Calculated properties

At the DFT (PBEsol) level, CaMgS2 (space group P4/mmm, #123) shows a θD^el of 503.0 K.
According to DFT (PBEsol), GeTaV (space group Imma, #74) has a θD^el of 383.7 K.
According to DFT (PBEsol), AgAuMgSr (space group R3m, #160) has a θD^el of 200.6 K.
According to DFT (PBEsol), Bi2ClInTe4 (space group C2/m, #12) has a θD^el of 135.6 K.
At the DFT (PBEsol) level, Sr2CdCu (space group R3m) shows a θD^el of 137.8 K.
According to DFT (PBEsol), ordered Cd0.2Zn0.8S0.6Se0.4 (space group R3m, #160) has a θD^el of 284.5 K.
At the DFT (PBEsol) level, BiFO2Pb (space group P21/m, #11) shows a θD^el of 180.8 K.
At the DFT (PBEsol) level, CaLaSi2 (space group Pmc21, #26) shows a θD^el of 373.3 K.
At the DFT (PBEsol) level, ordered CdS0.8Se0.2 (space group I-4, #82) shows a θD^el of 210.8 K.
According to r2SCAN meta-GGA, CoRuSc2 (space group P4/mmm, #123) has a θD^el of 424.0 K.
At the r2SCAN meta-GGA level, Pb3Sn (space group R3m, #160) shows a θD^el of 123.3 K.
At the DFT (PBEsol) level, MoPt4Ta (space group Pmmm, #47) shows a θD^el of 363.5 K.